Simulation summary

CaOSZn (#186) by vdW-DF2 → lattice constant a 3.825 Å, lattice constant c 11.747 Å; vs experiment: a = 3.757 Å (hexagonal)